Calculated properties

| compound | case | theory | remark | result |
|---|---|---|---|---|
| the gas-phase oxidative addition Mo(CH2CHCHCH2)2 + HCl → MoH(CH2CHCHCH2)2Cl | - | r2SCAN-D4//ωB97X-D3(BJ) | the same calculation in ωB97M-V missed its lab check on transition metals' reaction enthalpies; a species has a lower, rearranged form | reaction enthalpy at 298 K -174.6 kJ/mol |
| bare Si(100), with buckled dimers (p(2×2)) | band of the C-H stretch of CH bonded to two C and Hf (5 modes per cell) at the reacting site after the step HfCp(NMe2)3 → Hf(C5H5)(NMe2)2* + NMe2*, 1.2 nm² cell | DFT (PBEsol) | not checked against measurements; the product may have lower forms; rough, from few k-points | infrared intensity (per cell, summed over both in-plane directions) 540 km/mol |
| gas-phase dissociative electron attachment e⁻ + GeCl2(OiPr) → GeCl2⁻ + OiPr | - | CCSD(T)//ωB97X-D3(BJ) | not checked against measurements | thermochemical threshold energy at 0 K 0.44 eV |
| gaseous Sn(CF3) | name: (trifluoromethyl)tin | binary-encounter-Bethe (BEB) theory on G0W0 levels//ωB97X-D3(BJ) | not checked against measurements | total electron-impact ionization cross section at 8 eV 0.0601 Å²; total electron-impact ionization cross section at 10 eV 0.499 Å²; total electron-impact ionization cross section at 12 eV 1.07 Å²; total electron-impact ionization cross section at 15 eV 1.82 Å²; total electron-impact ionization cross section at 20 eV 3.43 Å²; total electron-impact ionization cross section at 30 eV 6.06 Å² |